Calculated properties

With r2SCAN meta-GGA, we obtain for antimony impurity atoms dissolved in rhodium aluminide [Pm-3m, #221] (chemical potentials bounded by the elemental phases or spontaneous vacancy formation, competing compounds not considered) (remark: this method missed its lab check; this route is in doubt) an equilibrium activation energy of diffusion by Al vacancies, from its most stable site (Rh-rich) of 1.62 eV and an equilibrium activation energy of diffusion by Al vacancies, from its most stable site (Al-rich) of 3.41 eV.
Calculations on C on O's site next to Ge on Al's site in alpha-Al2O3 [R-3c] (charge +1, spin 1, about C1 symmetry, nucleus: O with 4 Al at 1.86 to 2.00 Å, 2.65 Å from the atom with the most spin) with HSE06 hybrid DFT yield a principal ¹⁷O hyperfine value (smallest in size) of -4.65 MHz, a principal ¹⁷O hyperfine value (middle in size) of -4.84 MHz, a principal ¹⁷O hyperfine value (largest in size) of -18.8 MHz and a core-polarization part of the isotropic ¹⁷O hyperfine coupling of 3.62 MHz.
With TASK on r2SCAN geometries, we obtain for Be-doped SiGe (F-43m, 7.3×10²⁰ cm⁻³, 3.12% of Ge sites substituted) (ordered alloy phase, periodic dopants in the neutral charge state, undoped r2SCAN lattice vectors, spin-orbit effects omitted) (remark: not checked against measurements) a dopant scattering potential for holes (rms matrix element times cell volume, between states 0.57 Å⁻¹ apart and 0.34 eV from the band edge) of 93 eV Å³.
With HSE06 (relaxed in HSE06), we obtain for interstitial O in amorphous In-Ga oxide (In:Ga = 1:1) (at a site where it rests at charge 0 as a peroxide ion, with O bonded to Ga at 1.89 Å, In at 2.21 Å, and O bonded to In at 2.15 Å, Ga at 2.27 Å, In at 2.37 Å) (remark: a learned potential made the glass; not checked against measurements, and a related check on crystals missed; one site in one model) an effective correlation energy U of -0.10 eV.
With ωB97X-D3(BJ), we obtain for the protonolysis reaction SiHCl(OH)2(g) + H2O(g) → SiH(OH)3(g) + HCl(g) a Si-O distance (new bond in the first product) of 1.64 Å, a Si-O Mayer bond order (new bond in the first product) of 1.23, a Hirshfeld charge on the Si in the first product of 0.51 e, a H-Cl distance (new bond in the second product) of 1.28 Å and a H-Cl Mayer bond order (new bond in the second product) of 0.99.
Calculations on Mn substituting for Al at the Σ9 (221)[1-10] symmetric tilt grain boundary in CsCl-type RuAl (substituting on the most compressed Al site, one solute atom per 0.80 nm²) with r2SCAN meta-GGA (remark: not checked against measurements) yield a segregation energy from a substitutional site in bulk RuAl (negative if bound) of 0.08 eV.
Calculations on diffusion of interstitial C in TiRu [Pm-3m, #221] (at the highest-energy saddle point for 3D diffusion, C coordinated by 2 Ti and 2 Ru) with r2SCAN meta-GGA yield a Bader charge of C of -1.22 e and a Bader volume of C of 9.2 Å³.
Calculations on one N2 molecule in amorphous ZrSiO4 (at one cell's lowest site, centred 2.44 Å from the nearest atom of the undisturbed glass, closest contact N to O 2.52 Å) with r2SCAN+rVV10 (remark: not checked against measurements; a learned potential made the glass; bonds of the glass change) yield a solution energy (from the free gas, negative if bound) of 0.22 eV and a zero-point correction to the solution energy of 0.06 eV.
With r2SCAN meta-GGA, we obtain for a Ga atom (bonded to 5 O; 3.73 Å from the defect) at interstitial H (charge +1; as a hydroxyl; nearest metals Ga at 2.3 Å, Ga at 2.5 Å, Ga at 2.5 Å, Ga at 2.9 Å and Zn at 3.0 Å) in amorphous InGaZnO_x (In/Ga/Zn molar ratio 2/3/1) (remark: such values missed their lab check; a learned potential made the glass; includes a lasting rearrangement of the glass) a quadrupole coupling C_Q of ⁷¹Ga of 14.4 MHz and a field-gradient asymmetry η of 0.09.
Calculations on the 16 O atoms (those within 4 Å of the defect) at an O vacancy holding one H (charge -1; as H on metal; the missing O was bonded to 3 Ga; nearest metals Ga at 1.7 Å, Ga at 1.9 Å, Ga at 2.1 Å, Ga at 3.1 Å and Ga at 3.3 Å) in amorphous Ga2O3 (a-Ga2O3) with r2SCAN meta-GGA (remark: not checked against measurements; a learned potential made the glass; metals trap two of the electrons; includes a lasting rearrangement of the glass; without the cell's charged background, about 0.2 eV higher per unit of positive charge) yield a mean initial-state O 1s binding-energy shift (relative to the same atoms without the defect) of 0.03 eV.
With DFT (PBEsol), we obtain for wurtzite GaN with Fe on 4.17% of the cation sites (stress-free, one quasi-random Ga46Fe2N48 cell) (remark: the same calculation in r2SCAN+rVV10 missed its lab check) an optical permittivity perpendicular to c of 6.15 and an optical permittivity along c of 6.36.
Calculations on β-phase Si3N4(0001) with 6.0 nm⁻² OH and 6.0 nm⁻² NH, with 4.0 nm⁻² OH exchanged for Br (1.50 nm² surface cell) with RPBE//r2SCAN+rVV10 (remark: the starting surface has a lower form) yield a shift of the vacuum level from the unmodified surface (against the potential deep in the slab) of -0.16 eV.